Simulation summary

m-hafnium dioxide, Ca incorporated on the Hf sublattice adjacent to an interstitial Cu atom, charge 0, spin 1/2, about C1 symmetry, nucleus: Cu with 4 O at 1.90 to 1.94 Å, 1 Ca at 2.52 Å and 1 Hf at 2.58 Å, part of the defect and with the most spin / DD-PBE0 on HSE06 geometries (remark: not checked against measurements) / CQ(⁶³Cu): 20.6 MHz
P_C near the 4H-SiC(11-20)/SiO2 interface, d = 2.1 Å into 4H-SiC from interface 1 / r²SCAN (remark: one site in one model; shallow levels aren't counted) / equilibrium defect charge at EF − EV = 0, referenced to the 4H-SiC valence band: 1 e / thermodynamically stable charge state with the Fermi level at the 4H-SiC CBM: -1 e